a Si dangling bond (backed by three O) near the interface of SiO2 on the polar faces of 4H-SiC, 4.6 Å into the amorphous SiO2 from interface 1, the Si face, (0001), of 4H-SiC against SiO2, total charge 0, reaction: Si• + NH3 → Si-NH2 + H by r2SCAN + harmonic transition-state theory (remark: one path at one site in one model; the bonds that change differ from those named; only H's modes are counted; no tunnelling; not checked against measurements) → kinetic isotope effect on the reverse rate constant, k_H/k_D, at 125 °C 1.2, kinetic isotope effect on the reverse rate constant, k_H/k_D, at 400 °C 1.4
regular Si-O bond near the interface of monoclinic HfO2(001) on amorphous SiO2, 0.6 Å into the amorphous SiO2 from interface 1, total charge 0, reaction: Si-O + H2 → Si-H + H-O by r²SCAN (remark: one path at one site in one model; the bonds that change differ from those named; may include a change elsewhere in the stack; more than one step, with one saddle converged; not checked against measurements) → activation energy of the forward reaction 2.34 eV, backward barrier 1.28 eV
gas-phase dissociative ionization e⁻ + Mo(PhEt)(CO)3 → Mo(PhEt)(CO)2⁺ + CO + 2 e⁻, PhEt: ethylbenzene by B2GP-PLYP-D3(BJ)//ωB97X-D3(BJ) (remark: not checked against measurements) → thermodynamic threshold (T = 0 K) 9.30 eV
the reaction CH2CH* → CH2* + CH* on Al/Rh-terminated RhAl(110) by rev-vdW-DF2 (remark: not checked against measurements) → ΔE_rxn (species adsorbed separately) 1.03 eV
gaseous GaCl(PH3), name: chloro(phosphine)gallium by ωB97M-V//ωB97X-D3(BJ) → Ga 4s AO contribution to the ionized MO (vertical ionization) 41 %, Cl 3p AO contribution to the ionized MO (vertical ionization) 27 %, P 3p AO contribution to the ionized MO (vertical ionization) 13 %, Ga 4p AO contribution to the ionized MO (vertical ionization) 11 %, RMS radius of the vertically ionized orbital 2.2 angstrom
anatase TiO2 co-doped with 1 Al substituting for Ti and 1 interstitial Li per 16 formula units, most stable arrangement identified, C2 cell fully relaxed at 0 GPa, ideal anatase axis convention with a ≤ b by LDA (remark: not checked against measurements) → a-axis lattice constant 3.751 angstrom, cell length b 3.751 angstrom, lattice parameter c 9.394 angstrom, formula-unit volume 33.04 Å3, largest cell-angle deviation Δθ_max from 90° 0.1 deg
amorphous oxide with a metal composition of In:Ga:Zn = 1:1:2, Ga atom (bonded to 4 O; 1.94 Å from the defect) at an O vacancy (charge +2; the missing O was bonded to 2 Ga and 1 Zn; nearest metals Ga at 1.7 Å, Zn at 1.9 Å, Ga at 1.9 Å, Zn at 3.3 Å and In at 3.3 Å) by LAK on r2SCAN geometries (remark: such values missed their lab check; a learned potential made the glass; the structure isn't a minimum in HSE06; includes a lasting rearrangement of the glass) → ⁷¹Ga quadrupole coupling constant (C_Q) 12.4 MHz
methylated amorphous SiO2 (a model of SiOCH), with 2.8 Si-CH3 and 1.4 OH per nm², carrying the product of O-H* + Ru(cymene)(chd) → O-Ru(cymene)(chd·H)*, H2 adsorbed, surface cell area 1.45 nm², p = 10 Pa by transition-state theory on r2SCAN+rVV10 (remark: not checked against measurements; one patch of a glass that a learned potential made; the slab may have a lower form) → base-10 logarithm of the equilibrium fractional coverage of the intact adsorbate at 250 °C, without reactions -7.8
aluminum (Al) [Fm-3m], F_Al–O_i pair (with F off-center), supercell of 108 sites, d(F–O) = 3.21 Å, no host neighbors in common, CN(F–Al) = 3, CN(O–Al) = 3 by PBEsol on rescaled r2SCAN geometries (remark: not checked against measurements; takes r2SCAN's k-mesh correction, which is too large for this functional; may include binding to the vacancy beside F; the interaction reaches far, so further shells and periodic images may matter) → binding energy of the complex (positive if association is favoured) 0.183 eV
reaction AlCl2* + CoCl2* → AlCl3* + CoCl* on the Al/Co-terminated CoAl(110) surface by r2SCAN+rVV10//rev-vdW-DF2 (remark: this method puts whole depositions too far uphill; the energy of spin polarization is rev-vdW-DF2's; the program warned about an electronic state; the slab's lower magnetic state isn't used) → ΔE_rxn (species adsorbed separately) 0.21 eV
wurtzite AlN doped with 33.3% In on the cation sites, (0001) film, +2% biaxial strain, one Al32In16N48 SQS, single-domain by LDA (remark: the same calculation in r2SCAN+rVV10 missed its lab check) → piezoelectric charge constant d33,f of a clamped film, perpendicular to the film plane 6.02 pm/V
gas-phase dissociative ionization e⁻ + Sn(NMe2)4 → Sn(NMe2)3 + NMe2⁺ + 2 e⁻ by B2GP-PLYP-D3(BJ)//ωB97X-D3(BJ) (remark: not checked against measurements; a ground state's spin is unsure; the ion is taken intact, though it has a lower isomer) → thermodynamic threshold (T = 0 K) 11.21 eV
bare W(110), reaction [C4H10O3P]H* + HfCp(NMe2)3 → [C4H10O3P]Hf(C5H5)(NMe2)2* + HNMe2 (HfCp(NMe2)3 = (cyclopentadienyl)tris(dimethylamido)hafnium) at a full inhibitor layer of butylphosphonic acid (bound by BuPO3H2 → PC4H10O3* + ½ H2; 5.4 per nm²), less one molecule per cell,, 1.48 nm² cell by r2SCAN+rVV10 (remark: an unconfirmed saddle; the reference layer relaxed to a lower form) → d(H–N) of the reacting pair at the TS 1.38 angstrom, d(Hf–O) of the reacting pair at the TS 4.11 angstrom, d(O–H) of the reacting pair at the TS 1.15 angstrom, d(Hf–N) of the reacting pair at the TS 2.20 angstrom
CH2NC(CH3)NCH adsorbed on δ-Ni2Si(100) (b < a < c setting) with Ni termination by rev-vdW-DF2 (remark: this method missed its lab check) → formation energy w.r.t. CH4(g) + NH3(g) + H2(g) 5.04 eV
the reaction CH2CH* → CH2* + CH* on Si-terminated Mo3Si(110) by harmonic transition-state theory on rev-vdW-DF2 (remark: this method missed its lab check on barriers) → log₁₀ of the forward rate constant k_f (s⁻¹) at 200 °C 1.1, log₁₀ of the forward rate constant k_f (s⁻¹) at 300 °C 3.2, log₁₀ of the forward rate constant k_f (s⁻¹) at 400 °C 4.7, log10 of the reverse rate constant in s⁻¹ at 300 °C, per site at unit coverages 5.6
Si dangling bond (backed by three Si) with added F near the interface of nitrided SiO2 on Si(001), located in Si, interface 1 at a distance of 1.4 Å by HSE (remark: one site in one model; the site was built around H, so may be tight; a lower structure may be missing; not checked against measurements) → F binding energy at fixed charge state q = 0 (free-atom reference, positive = bound) 5.60 eV, energy required to remove F as a free atom with E_F at the top of the Si valence band 5.60 eV, binding energy relative to an isolated F atom with the Fermi level at Si midgap (positive = bound) 5.60 eV, BE relative to gas-phase atomic F (E_C − E_F = 0 in Si, positive = favorable binding) 5.29 eV
reaction Sc(SH)(g) → Sc(g) + SH(g) by B2GP-PLYP-D3(BJ)//ωB97X-D3(BJ) (remark: not checked against measurements; a ground state's spin is unsure) → BDE(0 K) 3.16 eV
amorphous oxide with a metal composition of In:Ga:Zn = 2:1:2, Zn atom (with a share of the trapped electrons; neighbours O at 1.94, 1.99 and 2.03 Å; nearest metal In at 2.56 Å; 1.8 Å from the defect) at an O vacancy (charge 0; the missing O was bonded to 2 In and 2 Zn; nearest metals Zn at 1.8 Å, In at 1.9 Å, Zn at 2.2 Å, In at 2.5 Å and In at 2.9 Å) by r2SCAN ΔSCF (remark: not checked against measurements; a learned potential made the glass; it may ionize in a larger cell) → Zn 2p BE shift vs. mean Zn BE of the defect-free film -0.18 eV
monoclinic hafnium dioxide [P21/c], Cu_i center, charge +3, atom: Hf with 7 O at 2.03 to 2.21 Å and 1 Cu at 2.58 Å, 2.6 Å from the defect by HSE06 ΔSCF on r2SCAN geometries (remark: such values missed their lab check, which had only other elements; the frozen core may make Hf's shifts 10 to 20% too large) → Hf 4f core-level shift relative to the perfect crystal 0.76 eV
α-gallium(III) nitride, F_i-H_i associate, defect charge 0, Cs point symmetry by PBEsol at r2SCAN's lattice → bond length r(H–N) in the defect centre 1.022 angstrom, H···A distance (A = nearest acceptor faced by the defect H, here F) 1.896 angstrom, bond length r(F–H) in the defect centre 1.896 angstrom
gaseous RuCpMe(CO)2⁻, doublet, anion of: dicarbonyl(cyclopentadienyl)(methyl)ruthenium by ωB97X-D3(BJ) → sum of Hirshfeld atomic spin populations over the Cp ligand 0.14, spin population on the CH₃ ligand from Hirshfeld analysis 0.01, minimum Hirshfeld spin population on a single CO ligand 0.02, highest Hirshfeld spin density on any one CO ligand 0.51
gaseous tetrahydrofuran (THF), O atom (bonded to 2 C), isolated molecule by r2SCAN+rVV10 → length of the O–C bond 1.43 angstrom
aqueous oxidation of the Si-Si bond of SiF-Si across the dimer of a nine-atom cage cut from Si(100) and capped with H (a cluster model of silicon) by HO2⁻, stepwise oxidative pathway, 1 M etchant, 3 added explicit waters by r2SCAN-D4/SMD//B3LYP-D4 (remark: this method missed its lab check) → Gibbs energy ΔG of the post-reactive complex relative to the reactants at infinite separation (25 °C) -523.5 kJ/mol
bare WC(0001), ending in W, reaction MoCl5 → MoCl4* + Cl* at a full inhibitor layer of aniline (bound by aniline → C6H6N* + ½ H2; 3.4 per nm²), 0.88 nm² of surface per supercell by rev-vdW-DF2//r2SCAN+rVV10 (remark: not checked against measurements; other bonds change too) → reaction energy before product desorption, relative to the separated reactants -3.90 eV
3C-silicon carbide, Pb_Si center, electrically neutral, 1x10^20 defects/cc by HSE06 (partly with r2SCAN force constants) + T-matrix and Boltzmann transport (remark: the same calculation in r2SCAN missed its lab check; from a small supercell, whose images affect the defect strongly) → lattice thermal conductivity reduction at 300 K 67 %, defect-induced thermal resistivity at 300 K 3.8 m K/kW
freestanding anatase (I41/amd) TiO2 (112) slab with 6 cation layers, surface loading of 2 H2O for every 29 Å² of each face by one-shot HSE06 on r2SCAN+rVV10 orbitals and geometries (remark: not checked against measurements; sensitive to the arrangement of H; one-shot gaps come out too wide in this compound; the k-mesh can miss a band edge) → E_vac − E_CBM(bulk) averaged over both faces 3.23 eV
Rh(acac)(CO)2 adsorbed on Rh(111) precovered with 7.6 O per nm², 1.57 nm² cell, acac: acetylacetonate by rev-vdW-DF2 (remark: the layer rearranges into a higher form than its reference, and a lower one may exist; the search may have missed a lower arrangement of the layer) → net atoms-in-molecules (AIM) charge of the adsorbate 0.05 e, change in work function due to adsorption -0.84 eV, wavenumber of the stiffest harmonic adsorbate mode 3070 cm⁻¹
clean (110) facet of Mo, reaction [C5H14NSi]* + GaMe3 → Me* + [C5H14NSi]GaMe2* (GaMe3 = trimethylgallium) at a full inhibitor layer of (dimethylamino)trimethylsilane (bound by SiMe3(NMe2) → SiC5H14N* + ½ H2; 2.0 per nm²), surface cell area 1.54 nm², p = 10 Pa by transition-state theory on optB88-vdW//r2SCAN+rVV10 (remark: not checked against measurements; from a constrained structure, not a true saddle; the product can fall back, so it assumes a further step that takes 1 s; with estimated vibrations) → log10(r_net / s⁻¹) per site at 150 °C, competing reactions neglected -16.5, log10(r_net / s⁻¹) per site at 250 °C, competing reactions neglected -16.1, log10(r_net / s⁻¹) per site at 350 °C, competing reactions neglected -15.8
platinum silicide (PtSi) [Pnma], Cl_Si center by GGA-PBEsol (remark: the crystal distorts easily, so it may depend on the cell) → relaxation volume V_rel calculated with a supercell of 192 lattice sites 9.3 Å3, d_min(defect–Pt) 2.51 angstrom, off-center displacement of the Cl defect atom 0.51 angstrom, Bader charge of the Cl defect atom -0.41 e
Cu(100), with half a layer of Cl in fourfold hollows (c(2×2)), reaction SiMe3(NMe2) → C5H14NSi* + H* (by C-H scission, with the H going to the surface's Cl; SiMe3(NMe2) = (dimethylamino)trimethylsilane), 1.01 nm² of surface per supercell by r2SCAN+rVV10 (remark: not checked against measurements) → reaction energy from the separated reactants to the adsorbed products, with the surface annealed 0.99 eV
amorphous oxide with a metal composition of In:Ga:Zn = 1:1:4, Zn atom (neighbours O at 1.89, 2.01 and 2.46 Å; nearest metal Zn at 2.87 Å; 1.51 Å from the defect) with the most spin in its sphere at an O vacancy holding one H (charge 0; as H on metal; the missing O was bonded to 4 Zn; nearest metals Zn at 1.5 Å, Zn at 2.3 Å, Zn at 2.9 Å, Zn at 3.1 Å and Zn at 3.2 Å) by r²SCAN (remark: not checked against measurements; a learned potential made the glass; it may ionize in a larger cell; the isotropic part lacks core polarization; this form is never the stable one in HSE06) → ⁶⁷Zn isotropic hf coupling 564 MHz, zinc-67 principal hyperfine parameter A of smallest magnitude 554 MHz, ⁶⁷Zn hyperfine coupling A_yy (intermediate-magnitude principal value) 556 MHz, zinc-67 principal hyperfine parameter A of largest magnitude 582 MHz
substitutional N at the O site in amorphous InGaZnO4, at an O site originally bonded to Ga at 1.88 Å, Zn at 2.06 Å, Ga at 2.15 Å, In at 2.18 Å by HISS (remark: a learned potential made the glass; not checked against measurements, and a related check on crystals missed; a single hole may be bound too weakly; one site in one model; may include the glass's own relaxation; includes a lasting rearrangement of the glass) → effective U parameter (correlation energy) 0.28 eV